compound; space group; case; method; remark; result
HfZrO4; Cmmm; Ag on the Hf site (Ag_Hf); r²SCAN; the spin is unsure; "unpaired electron number in the q = +1 state 0.0; unpaired electron number in the q = 0 state 1; unpaired electron number in the q = -2 state 1; unpaired electron number in the q = -3 state 0.0; Ag local moment for q = 0 (PAW sphere) 0.31 Bohr magnetons; Ag local moment for q = -2 (PAW sphere) 0.50 Bohr magnetons"
H2O(ad) → OH(ad) + H(ad) on EtCp/Ir(111) (EtCp precoverage 1.9 × 10¹⁴ cm⁻²); -; surface cell area 1.61 nm²; rev-vdW-DF2; "this method missed its lab check on clean surfaces' barriers; it binds differently on the clean surface; the clean surface's cell may differ in width"; transition-state energy relative to that on the clean surface, both referenced to the gas phase -0.04 eV
amorphous mixed oxide of indium, gallium and zinc in the atomic proportions 5:1:6; -; "In atom (neighbours O at 2.11, 2.16, 2.18, 2.18 and 2.37 Å; H at 1.83 Å; nearest metal Zn at 3.09 Å; 1.83 Å from the defect) at interstitial H (charge -1; as H on metal; nearest metals In at 1.8 Å, Ga at 2.2 Å, Zn at 2.6 Å, Zn at 2.7 Å and Ga at 2.9 Å)"; r²SCAN; "not checked against measurements; a learned potential made the glass; usually not the lowest form at this charge; without the cell's charged background, about 0.2 eV higher per unit of positive charge; with the core hole its sign may differ"; "In 1s binding energy shift in the initial-state approximation, relative to the In mean in the pristine film -0.03 eV; In 1s binding energy shift without final-state effects, relative to the same atom in the absence of the defect -0.23 eV"
short-circuited RuAl(110)/Hf0.5Zr0.5O2(001)/RuAl(110) capacitor with a ferroelectric Pca2_1 film; -; 8 cation layers, ordered alloy, CsCl-structure RuAl lattice-matched to the film, abrupt monodomain, P measured from cubic fluorite, top interface with an extra 1/2 H per outermost cation, polarization directed away from the top interface; PBEsol with a finer k-mesh on r2SCAN+rVV10 geometries; the same calculation in HSE06 missed its lab check; "electron injection barrier at the electrode from which the polarization points away 1.27 eV; n-type SBH (polarization into the interface) 1.47 eV; hole barrier height for polarization directed away from the interface 2.78 eV; p-type Schottky barrier with polarisation pointing towards the interface 2.58 eV"